Calculated properties

| compound | space group | case | theory | remark | result | experiment |
|---|---|---|---|---|---|---|
| fcc Ar | - | biaxial ε_∥ = +0.8%, (111) plane | SCAN+rVV10 | - | calculated band gap 9.54 eV | unstrained Ar (fcc, Fm-3m): band gap 14.2 eV |
| triclinic ordered CdMnS₀.₅Se₁.₅ | P1, no. 1 | -1.2% uniaxial strain parallel to [001] | CAM-B3LYP | - | calculated band gap 4.96 eV | - |
| monoclinic AsOF | P2₁, no. 4 | biaxial ε_∥ = -0.5%, (010) plane | HSE12 | - | calculated band gap 5.40 eV | - |
| monoclinic ordered W₀.₇₅Mo₀.₂₅O₃ | Cm, no. 8 | - | HSE06 | - | calculated band gap 2.24 eV | - |
| rhombohedral ordered HfSi₁.₅Ge₁.₅C | R3m, no. 160 | - | r2SCAN | - | volume 17.8 Å³/atom | - |
| tetragonal Ca₇Bi₃O₂ | I4/mmm, no. 139 | - | r2SCAN | - | volume 25.2 Å³/atom | - |
| triclinic Mg₂CuInSe₄ | P1, no. 1 | Cm atomic arrangement with 46% mixed pairs | r2SCAN | - | lattice constant a 4.174 Å; lattice constant b 7.216 Å; lattice constant c 7.930 Å; density 4.435 g/cm³; mean distance to the nearest neighbour 2.501 Å | - |
| Cs2TlCl5 | I4mm | - | TM | - | calculated band gap 2.32 eV | - |
| tetragonal CaAg₆Sn₂ | P4/mmm, no. 123 | - | HSE06 | - | calculated band gap 0.00 eV | - |
| trigonal BeZn₂Se₂Te | P3m1, no. 156 | biaxial ε_∥ = +0.75%, (101̄0) plane | PBEsol | - | volume 22.5 Å³/atom | - |
| Pb3SrTa2O9 | P-3m1 | - | SevenNet-l3i5 (machine-learned potential) | without LO-TO splitting | top optical phonon 833 cm-1 | - |
| hexagonal Pd₂Cu₃In₃ | P6̄2m, no. 189 | - | MACE-MPA-0 (machine-learned potential) | doubtful: it relaxed to a cell whose proportions differ from the given one's by over 8% | bulk modulus 87 GPa | - |
| rhombohedral BaLaNO | R3m, no. 160 | - | HSE06 | - | lattice constant a 3.790 Å; lattice constant c 19.01 Å; density 6.452 g/cm³; mean distance to the nearest neighbour 2.599 Å; shortest distance from La to its first shell of neighbours 2.485 Å; longest distance from La to its first shell of neighbours 2.704 Å | - |
| hexagonal ZrPdGe | P6₃mc, no. 186 | - | HSE06 | - | calculated band gap 0.00 eV | - |
| tetragonal CBrN | P4/nmm, no. 129 | at a pressure of 0.5 GPa | rVV10 | - | calculated band gap 4.39 eV | - |
| tetragonal BaAl₄ | I4/mmm, no. 139 | biaxial ε_∥ = -1.5%, (001) plane | PBEsol+D3 | - | volume 22.1 Å³/atom | - |
| ZrV2C2 | Immm | - | r2SCAN | - | density of states within about 0.2 eV of the Fermi level 0.365 states/eV per atom | - |
| trigonal Hf₂Ni₃Si₄ | P3̄m1, no. 164 | - | r2SCAN | - | density of states within about 0.2 eV of the Fermi level 0.319 states/eV per atom | - |
| hexagonal Mo₃NbSe₈ | P6̄m2, no. 187 | - | GFN1-xTB (tight binding) | doubtful: it relaxed to a cell whose proportions differ from the given one's by over 8% | density of states within about 0.4 eV of the Fermi level 0.339 states/eV per atom | - |
| monoclinic AgZn₂InSe₄ | Pm, no. 6 | - | PBEsol | - | volume 24.8 Å³/atom | - |
| Si | C2/m | - | GFN1-xTB (tight binding) | without LO-TO splitting | top optical phonon 464 cm-1 | Si (diamond, Fd-3m): highest zone-centre phonon 519.5 cm⁻¹ (Raman) |
| monoclinic FePd₄Pt₄ | C2/m, no. 12 | in the unit cell of FePd₄Ni₄ | HSE06 | - | density of states within about 0.2 eV of the Fermi level 0.553 states/eV per atom; spin polarisation near the Fermi level -24.95 %; largest spin moment on one atom 3.648 μB | - |
| monoclinic C₄H₆O₂ | P2₁/c, no. 14 | - | DD-RSH-CAM | - | calculated smallest direct gap 7.138 eV | - |
| rhombohedral Hf₃Zr₃PtCu | R3, no. 146 | - | r2SCAN+rVV10 | - | density of states within about 0.2 eV of the Fermi level 1.069 states/eV per atom | - |
| tetragonal HfTiNbSn | P4mm, no. 99 | biaxial ε_∥ = +1.6%, (001) plane | HSE06 | - | volume 19.8 Å³/atom | - |
| hexagonal W₃Te₄ | P6₃/m, no. 176 | - | LDA | - | lowest optical phonon at the zone centre (negative if imaginary) 54.25 cm⁻¹ | - |
| rhombohedral Lu₅CuSe₆S₂ | R3m, no. 160 | - | r2SCAN | - | density 6.764 g/cm³; mean distance to the nearest neighbour 2.583 Å; lattice constant a 7.991 Å; lattice constant c 19.66 Å; mean distance from the Lu site to its first shell of neighbours 2.755 Å | - |
| tetragonal Fe₄Pt₄Ni | I4/mmm, no. 139 | at a pressure of 16 GPa | LDA | - | density of states within about 0.2 eV of the Fermi level 1.296 states/eV per atom; spin polarisation near the Fermi level -1.53 %; largest spin moment on one atom 2.433 μB | - |
| Ta2MoTe6 | C2/m | - | rev-vdW-DF2 | - | energy of formation -0.30 eV/atom | - |
| cubic BaSrCeFeO₆ | F4̄3m, no. 216 | - | WC | - | density of states within about 0.2 eV of the Fermi level 0.482 states/eV per atom; spin polarisation near the Fermi level -100 %; largest spin moment on one atom 1.691 μB | - |
| MnPt4Zn | P4/mmm | - | LDA | not the ground state; doubtful: it includes the strain energy of another functional's geometry | energy of formation -0.27 eV/atom | - |
| Zr5Ge3 | P63/mcm | +2% biaxial strain in the (0001) plane, other dimensions held | PBEsol | - | density of states within about 0.4 eV of the Fermi level 0.545 states/eV per atom; energy relative to the unstrained cell 15.98 meV/atom; mean in-plane stress, positive in tension 6.479 GPa | - |